First-principles data

formula; system; theory; remark; smallest-magnitude principal value of the ⁹¹Zr hyperfine tensor [MHz]; ⁹¹Zr principal hyperfine coupling constant of intermediate magnitude [MHz]; zirconium-91 principal hyperfine coupling (largest in magnitude) [MHz]
monoclinic zirconium(IV) oxide; N_O–Sc_Zr pair, charge +1, spin 1/2, on the O site with 3 Zr at a mean 2.09 Å, about C1 symmetry, nucleus: Zr with 7 O at 2.04 to 2.29 Å, 3.11 Å from the atom with the most spin; HSE06; "the isotropic part is numerically unsure by about 3 MHz; the isotropic part lacks core polarization"; -15.1; -15.6; -23.9